Computed values

Mg<sub>2</sub>Be<sub>3</sub>(PO<sub>4</sub>)<sub>3</sub>(OH)·6H<sub>2</sub>O in P6<sub>3</sub>, No. 173 by DFT-HSE06 → computed band gap 7.4 eV
Pd<sub>5</sub>Pt<sub>6</sub>Ga in Immm, No. 71 by DFT-r2SCAN → resistivity times mean free path along worst axis 10.0 ×10⁻¹⁶ Ω m²
Ca<sub>2</sub>AlSi<sub>2</sub> in P4/mbm, No. 127 by DFT-r2SCAN → mean Bader basin volume (Ca) 14.1 Å³, mean Bader basin volume (Al) 19.9 Å³, mean Bader basin volume (Si) 29.8 Å³
YRhIrB<sub>2</sub> in I-4m2, No. 119 by DFT-r2SCAN → mean Bader basin volume (Y) 14.2 Å³, mean Bader basin volume (Rh) 16.1 Å³, mean Bader basin volume (Ir) 18.6 Å³, mean Bader basin volume (B) 10.3 Å³